| Compound | System | Method | Shortest nonbonded Mo···Cl distance between adsorbate Mo and surface Cl [Å] | Largest Mo-O bond length change upon adsorption [Å] | Largest Mo-Cl bond length change upon adsorption [Å] |
|---|---|---|---|---|---|
| MoO2Cl2 adsorbed on Ge(100)-(2×1), with one Cl on each dimer atom | coverage 0.78 per nm², intact | r²SCAN+rVV10 | 3.43 | 0.021 | -0.008 |
| MoO2Cl2 adsorbed on Si(111), with one Cl on each top Si atom | coverage 0.87 per nm², intact | r²SCAN+rVV10 | 4.13 | 0.002 | 0.001 |